Calculated properties

[r²SCAN with half a core hole] low-density non-crystalline InGaZnO4 (mass density 4.75 g/cm³), mean spectrum of 8 random O atoms, non-defective cell, melt-quench realization 4, spectrum broadened by 1 eV, photon energies calibrated using the experimental ZnO peak (remark: not checked against measurements; a learned potential made the glass): peak absorption cross section at the oxygen K edge (1st peak out of 2) = 0.91 Mb, peak absorption cross section at the oxygen K edge (2nd peak out of 2) = 0.95 Mb